DFT-r2SCAN predicts that S in place of As at the interface of Ag(110) on GaAs(110) (2.2×10¹⁴ per cm²) (remark: the reference site may not be converged; a lone dopant may differ; an idealized interface; this method failed its lab check on Si and Ge) has an energy of segregation to the interface from within GaAs of -1.15 eV.
DFT-r2SCAN predicts that Cl as an interstitial at the interface of WSi2(110) on Si(001) (1.12×10¹⁴ per cm²) (remark: another sort of site lies lower; an idealized interface; this method failed its lab check) has a segregation energy from bulk Si of -2.73 eV, an energy of segregation to the interface from within WSi₂ of -8.71 eV, an E(impurity in WSi₂) − E(impurity in Si) of 5.98 eV and a change in n-type Schottky barrier height (doped − undoped) of 0.03 eV.
DFT-HSE06 gives H in an interstitial site at the interface between Er₃Si₅(0001) and the Si(111) substrate (1.3×10¹⁴/cm²) (remark: an idealized interface; the same calculation in r2SCAN failed its lab check) a segregation energy from bulk Si of -2.67 eV, an energy of segregation to the interface from within Er₃Si₅ of -0.68 eV and an E(impurity in Er₃Si₅) − E(impurity in Si) of -1.99 eV.
DFT-r2SCAN predicts that substitutional Be on the Ga or In site at the In₀.₅Ga₀.₅As/InP(001) heterointerface (1.43×10¹⁴/cm²) has an energy of segregation to the interface from within InP of -0.25 eV, an energy of segregation to the interface from within In₀.₅Ga₀.₅As of 0.01 eV and an impurity energy difference (In₀.₅Ga₀.₅As bulk minus InP bulk) of -0.27 eV.
DFT-r2SCAN predicts that H in an interstitial site at the interface between MoSi₂(001) and the Si(110) substrate (1.59×10¹⁴/cm²) (remark: the contact is strongly strained; an idealized interface; this method failed its lab check) has a segregation energy from bulk Si of -1.58 eV, an energy of segregation to the interface from within MoSi₂ of -0.95 eV and an E(impurity in MoSi₂) − E(impurity in Si) of -0.64 eV.
DFT-HSE06 predicts that Ge in place of Si at the interface of ZrSi2(010) on Si(001) (1.69×10¹⁴ per cm²) (remark: the contact is strongly strained; an idealized interface; the same calculation in r2SCAN failed its lab check) has a segregation energy from bulk Si of -0.11 eV, an energy of segregation to the interface from within ZrSi₂ of 0.00 eV and an E(impurity in ZrSi₂) − E(impurity in Si) of -0.11 eV.
DFT-r2SCAN gives Ga in place of Si at the interface of C54-TiSi2(111) on Si(001) (0.56×10¹⁴ per cm²) (remark: the reference site may not be converged; an idealized interface; this method failed its lab check) a segregation energy from bulk Si of -0.90 eV and a segregation energy from bulk C54-TiSi₂ of -0.74 eV.
DFT-r2SCAN gives H in an interstitial site at the interface between Ti₅Si₃(0001) and the Si(111) substrate (1.95×10¹⁴/cm²) (remark: the contact is strongly strained; an idealized interface; this method failed its lab check) a segregation energy from bulk Si of -1.68 eV, an energy of segregation to the interface from within Ti₅Si₃ of 0.53 eV and an E(impurity in Ti₅Si₃) − E(impurity in Si) of -2.22 eV.
DFT-r2SCAN gives interfacial tellurium impurity on silicon lattice sites, NiSi₂(110) on Si(110) (0.8×10¹⁴/cm²) (remark: an idealized interface; this method failed its lab check) a segregation energy from bulk Si of -1.09 eV, an energy of segregation to the interface from within NiSi₂ of -1.61 eV and a change in n-type Schottky barrier height (doped − undoped) of -0.09 eV.
DFT-HSE06 gives sulfur replacing germanium at the interface between NiGe(212) and Ge(001) (1.55×10¹⁴/cm²) (remark: a nearly equal site gives another shift; the contact is strongly strained; the reference site may not be converged; an idealized interface; the same calculation in r2SCAN failed its lab check) a segregation energy from bulk Ge of -1.78 eV, an energy of segregation to the interface from within NiGe of -0.60 eV and an E(impurity in NiGe) − E(impurity in Ge) of -1.18 eV.
DFT-HSE06 gives interstitial H at the SiO₂/Si(001) interface, model with a dimer (1.69×10¹⁴/cm²) (remark: an idealized interface; this method failed its lab check) a segregation energy from bulk Si of -0.84 eV and an electron potential energy step due to the dopant, SiO₂ side minus Si side of -0.16 eV.
DFT-HSE06 predicts that Pt dopant on the interfacial Mo site of the MoSi₂(001)/Si(110) contact (1.59×10¹⁴/cm²) (remark: the contact is strongly strained; a lone dopant may differ; an idealized interface; the same calculation in r2SCAN failed its lab check) has an energy of segregation to the interface from within MoSi₂ of -1.56 eV.